| crystal | case | method | isotropic ¹³C hyperfine coupling a [MHz] | axial ¹³C hyperfine coupling b (A∥ = a + 2b) [MHz] | net spin on the atom (in its Voronoi cell) [electrons] | net s spin on the atom (in its PAW sphere) [electrons] | net p spin on the atom (in its PAW sphere) [electrons] |
|---|---|---|---|---|---|---|---|
| 4H-silicon carbide | nickel-for-silicon substitution (NiSi), 4H polytype, charge -1, spin 3/2, on the hexagonal site of Si, about C3v symmetry, nucleus: C with 4 Si at 1.88 to 1.89 Å, 4.75 Å from the atom with the most spin, mean of 3 alike | HSE | 3.39 | 0.69 | 0.016 | 0.002 | 0.009 |